{"formula": "HfZr4VN6", "sg": "P3m1", "xc": "HSE06", "remark": "not the ground state; doubtful", "calculated bandgap energy [eV]": 0.00}
{"formula": "Al2GaV3Zn6", "sg": "C2/m", "case": "at 4 GPa", "xc": "r2SCAN+D3(BJ)", "calculated bandgap energy [eV]": 0.00}
{"formula": "Ga2In5Sb7", "sg": "I-4m2", "xc": "r2SCAN", "remark": "without LO-TO splitting", "top zone-centre optical mode [cm^-1]": 208}
{"formula": "Bi2Ir2SSe", "sg": "P21", "xc": "PET-MAD-S 1.6 (machine-learned potential)", "ΔEf [eV/atom]": -0.33}
{"formula": "AuLuSi", "sg": "P63/mmc", "xc": "MACE-MPA-0 (machine-learned potential)", "remark": "without LO-TO splitting", "top zone-centre optical mode [cm^-1]": 290}
{"formula": "AuHfNiTi", "sg": "P4mm", "xc": "PBEsol+DMFT", "largest persistent d-electron local moment in the paramagnet [Bohr magnetons]": 0.142, "highest instantaneous on-site magnetic moment of the d electrons [Bohr magnetons]": 1.643, "ratio of the quasiparticle effective mass to the band mass": 1.158}
{"formula": "AlGe3Ni4", "sg": "Im-3m", "xc": "PBEsol", "average DOS within approximately ±0.4 eV of the Fermi level [states/eV per atom]": 0.419, "modulus of rigidity (Hill average) [GPa]": 31.89, "E_Hill [GPa]": 89.66, "ω_max(Γ) of the simulation cell [cm^-1]": 290.4, "formation energy referenced to the Pm-3m phases of NiAl and NiGe [meV/atom]": 2.412, "isotropic Poisson ratio (VRH)": 0.406}
{"formula": "Ag3NaSe4Zr", "sg": "P-43m", "xc": "HLE16", "calculated bandgap energy [eV]": 2.39}
{"formula": "Al4C2MnTi3Y2", "sg": "Fmmm", "xc": "vdW-DF-cx", "remark": "not the ground state; doubtful: it includes the strain energy of another functional's geometry", "ΔEf [eV/atom]": -0.38}
{"formula": "NiO6Zn5", "sg": "C2/m", "xc": "PBEsol+SOC", "calculated bandgap energy [eV]": 0.34}
{"formula": "In5GaP2Sb4", "sg": "Cm", "xc": "HSE06", "calculated bandgap energy [eV]": 0.20}
{"formula": "BaAl2O4", "sg": "I41/a", "experiment": "BaAl2O4 (P63): refractive index 1.683 (at 589 nm)", "xc": "r2SCAN+D3(BJ)-ATM", "softest optical mode frequency at q = 0 (negative if unstable) [cm^-1]": -100.8, "one-third of the trace of the high-frequency dielectric tensor": 3.543, "n_avg (long-wavelength limit, mean over directions)": 1.882, "linear birefringence (e-ray index minus o-ray index)": -0.031}
{"formula": "Hf6NiSb2", "sg": "P-62m", "case": "on the lattice of Hf6NiGa2", "xc": "PBEsol", "calculated bandgap energy [eV]": 0.00}
{"formula": "GeHfO8Ti2", "sg": "P2/m", "xc": "MACE-MPA-0 (machine-learned potential)", "atomic volume [A^3/atom]": 10.9}
{"formula": "Ge2Si2TiV", "sg": "C2", "case": "on the lattice of TiNbGe2Si2", "xc": "r2SCAN+rVV10+SOC", "calculated bandgap energy [eV]": 0.00}
{"formula": "LuO7ScSi2", "sg": "C2", "xc": "r2SCAN", "remark": "without LO-TO splitting", "top zone-centre optical mode [cm^-1]": 1107}
{"formula": "TaRu3Al2", "sg": "Cmmm", "xc": "HSEsol", "atomic volume [A^3/atom]": 13.7}
{"formula": "MgVO3", "sg": "Cmcm", "case": "-1% uniaxial strain along [001]", "xc": "SCAN+rVV10", "net spin moment [μ_B/atom]": 0.20}
{"formula": "Ag2Cd2I5Cl", "sg": "Cm", "xc": "PET-OMAD-S (machine-learned potential)", "remark": "doubtful: it relaxed to a cell whose proportions differ from the given one's by over 8%", "ΔEf [eV/atom]": -0.58}
{"formula": "BiLiSr", "sg": "P-6m2", "xc": "r2SCAN", "softest optical mode frequency at q = 0 (negative if unstable) [cm^-1]": 76.51}
{"formula": "CoCuRuTa", "sg": "F-43m", "xc": "LDA", "calculated bandgap energy [eV]": 0.00}
{"formula": "SrCdOSe", "sg": "P63mc", "xc": "r2SCAN", "conduction-band effective mass [m₀]": 0.22}
{"formula": "Ru3TaTiW", "sg": "P3m1", "xc": "r2SCAN", "calculated density [g/cm3]": 13.19, "mean nearest-neighbour (NN) spacing [Å]": 2.630, "unit-cell parameter a [Å]": 4.367, "c lattice constant [Å]": 5.456, "mean bond length between the W site and its 14 nearest neighbours [Å]": 2.869}
{"formula": "PtRhAl2", "sg": "Fm-3m", "xc": "PET-OMAD-S (machine-learned potential)", "ΔEf [eV/atom]": -0.99}